Calculated properties

Formula  Space group  Theory  Effective mass of holes within the layers [m₀]  Density of states effective mass of holes [m₀]  Hole effective density of states (Nv) at 300 K [per cm³]  E(VB) − E(VB−1) in the spin channel of the valence-band maximum [eV]  Separation of the valence-band edges of the two spin channels [eV]
CoMn2O6  C2/m, No. 12  r2SCAN+U+rVV10  2.9  2.7  1.1e+20  0.07  0.23
ZnMn5Cl12  C2/m, No. 12  r2SCAN+U+rVV10  1.9  3.7  1.8e+20  0.00  0.15
α-VTeO4  P21/c  r2SCAN+U+rVV10  4.1  6.8  4.4e+20  0.00  1.64
TlIn2UCl8  P2/m  r2SCAN+rVV10  5.4  7.5  5.1e+20  0.19  0.00
CaCo2Mn4O12  P1  r2SCAN+U+rVV10  3.0  10  8e+20  0.26  0.45
NiMn2O6  C2/m, No. 12  r2SCAN+U+rVV10  3.1  11  8.8e+20  0.00  0.18
C14H28CoNa2O20  P-1  r2SCAN+U+rVV10  5.1  5.6  3.3e+20  0.10  0.04
MgMn5Cl12  C2/m, No. 12  r2SCAN+U+rVV10  2.0  3.8  1.8e+20  0.00  0.12
NpTeI  Pmmn, No. 59  r2SCAN+rVV10  0.68  2.2  8e+19  0.28  0.10
CdMn5Cl12  C2/m, No. 12  r2SCAN+U+rVV10  2.0  4.0  2e+20  0.00  0.09
CuAu2F8  P-1, No. 2  r2SCAN+rVV10  3.3  7.2  4.9e+20  0.41  0.45
CuNpCl6  C2/m, No. 12  r2SCAN+rVV10  7.8  9.5  7.4e+20  0.00  0.46